Simulation summary

monoclinic HfO2 in P21/c, interstitial N, net spin 0 μB at charge -1 and 1 μB at charge -2
functional: DD-r2SCAN
remark: one charge is never the lowest (negative U)
ΔQ (-1/-2): 6.27 amu^½ Å
peak atomic displacement for the -1/-2 charge-state pair: 0.76 Å

4H-SiC, Se_C, hexagonal C site, spin moment 0 μB in charge state +2 and 1 μB in charge state +1
functional: DD-r2SCAN
ΔQ (+2/+1): 1.51 amu^½ Å
peak atomic displacement for the +2/+1 charge-state pair: 0.22 Å

α-quartz SiO₂, Feᵢ, net magnetization 3 μB (q = +1), 4 μB (q = 0), metastable geometry for q = 0
functional: DFT (r2SCAN)
ΔQ (+1/0): 5.19 amu^½ Å
peak atomic displacement for the +1/0 charge-state pair: 0.55 Å

wurtzite GaN in P6₃mc, Pt_Ga, total magnetic moment 3 μB for q = 0 and 2 μB for q = -1
functional: DD-r2SCAN
ΔQ (0/-1): 3.92 amu^½ Å
peak atomic displacement for the 0/-1 charge-state pair: 0.25 Å

Si-I, Hᵢ, total magnetic moment 0 μB for q = +1 and 1 μB for q = 0
functional: DD-r2SCAN
remark: one charge is never the lowest (negative U)
ΔQ (+1/0): 0.57 amu^½ Å
peak atomic displacement for the +1/0 charge-state pair: 0.04 Å

β-Si₃N₄, Cd_Si, total magnetic moment 1 μB for q = +1 and 2 μB for q = 0
functional: DD-r2SCAN
remark: the spin is unsure
ΔQ (+1/0): 4.42 amu^½ Å
peak atomic displacement for the +1/0 charge-state pair: 0.78 Å

a Si vacancy near the interface of SiO2 on Si(001) under 1.5% biaxial tension, 2.1 Å into the Si from interface 1, at a site bonded to 4 Si
functional: hybrid DFT (HSE06)
remark: one site in one model; one charge is only metastable; the defect moves or rebonds away from this site; includes a wider rearrangement of the stack; a lower state of another sort isn't counted; this method missed its lab check; includes rebonding
ΔQ (-1/-2): 11.9 amu^½ Å